DFT results

tetragonal GaV₇ (110) (I4/mmm, No. 139) (4 V termination above V₃Ga) was studied in r2SCAN, where its E_vac − EF equals 3.81 eV.
Te-site F (F_Te) in cubic Au₃NbTe₄ (P4̄3m, No. 215) (at the defect's most favorable μ limit) was studied in r2SCAN+rVV10 with HSE06 band edges, where its E_form (EF at midgap) equals 2.39 eV.